Calculated properties

an interstitial O2 molecule in amorphous Ga-Zn oxide (Ga:Zn = 5:1), charge 0, as a triplet O2 molecule, with O bonded to no metal, and O bonded to no metal | r²SCAN (remark: a learned potential made the glass) | interatomic distance in the O–O bond 1.212 Å | highest defect-mode frequency in the harmonic, fixed-host approximation 1539 cm⁻¹ | average Bader charge of those O atoms -0.07 e
amorphous indium gallium zinc oxide (In:Ga:Zn = 2:1:2 in atomic ratio) with interstitial oxygen, charge 0, as a peroxide ion, with O bonded to Ga at 1.97 Å, In at 2.24 Å, and O bonded to Zn at 1.98 Å, Zn at 2.00 Å, Zn at 2.43 Å | r²SCAN (remark: a learned potential made the glass) | interatomic distance in the O–O bond 1.495 Å | highest defect-mode frequency in the harmonic, fixed-host approximation 845 cm⁻¹ | average Bader charge of those O atoms -0.72 e